compound  symmetry  case  theory  work function [eV]
GaCuGe (110) surface  F4̄3m, No. 216  6.1 Å thick  DFT-LDA  4.75
Ag₄Au₅Ge (101) surface  P4/mmm, No. 123  11.4 Å thick  MS1  4.64